Calculated properties

(101) surface of α-cristobalite SiO2 with 4.9 Q³ silanols/nm², band of the bend of OH bonded to Si (mixed with the Si-O stretch of OH bonded to Si; motion of the slab's own bonds; the lower in wavenumber of 2 such; 2 modes per cell) at the reacting site after the step O-SiMe3* + AlCl3 → O-AlCl2* + SiMe3Cl (earlier: SiMe3(NMe2) binds at O-H and loses NMe2 as HNMe2), simulation cell of 1.6 nm² | GGA-PBEsol (remark: such values missed their lab check in r2SCAN+rVV10; the product may have lower forms) | intensity-weighted centroid of the harmonic frequencies: 866 1/cm